Calculated properties

According to DFT-r2SCAN, the (010) face of Ga4Ag2La3 (C2/m) (9.2 Å thick film) has an E_vac − EF of 3.4 eV. According to MS-B86bl, a (101) film of ScZrSe (about 10 Å thick (on the ordered crystal's own axes), with Y for the outermost Sc) has an E_vac − EF of 3.1 eV. According to DFT-r2SCAN, the (11-20) surface of InGeTe2 (R-3m) (6.4 Å film) has an E_vac − EF of 4.7 eV. At the DFT-HSE06 level, a (100) film of Pt5Rh (roughly 10 angstroms thick) shows an E_vac − EF of 5.7 eV. According to DFT-PBEsol, the (010) surface of Y4Co4Ga (C2/m) (4.0 Å film) has an E_vac − EF of 3.1 eV. According to DFT-HSE06, a (11-20) film of Al2LaGe2 (roughly 8 angstroms thick) (remark: doubtful: this k-mesh is coarse for a metal) has an E_vac − EF of 3.6 eV. According to DFT-r2SCAN, the (100) surface of NbV6Mo2 (C2/m) (9.1 Å film) has an E_vac − EF of 4.0 eV. According to r2SCAN+D3(BJ), the (11-20) face of Ti2TaSiC4 (P3m1) (6.5 Å thick film) has an E_vac − EF of 3.6 eV. At the r2SCAN+SOC level, the (110) face of GaCuGe (F-43m) (6.1 Å thick film) shows an E_vac − EF of 4.7 eV. According to DFT-PBEsol, the (101) face of Rh3V2Mg (P4/mmm) (10.9 Å thick film) has an E_vac − EF of 4.3 eV. According to DFT-HSE06, a (100) film of AgMgSr (≈8-Å-thick layer, indices in the ordered crystal's lattice basis) has an E_vac − EF of 3.3 eV. At the DFT-r2SCAN level, the (100) face of CuPd2Ca2 (Fdd2) (4.8 Å thick film) shows an E_vac − EF of 3.2 eV.